{"formula": "monoclinic titanium trisulphide", "sg": "P2₁/m, No. 11", "case": "orbitals: S Ti", "xc": "r2SCAN+D4", "proportion of sulfur p states at the bottom of the conduction band of a free-standing single layer [%]": 9, "proportion of titanium s states at the bottom of the conduction band of a free-standing single layer [%]": 4, "Ti d-projected weight of the lowest unoccupied states in a free-standing layer [%]": 81}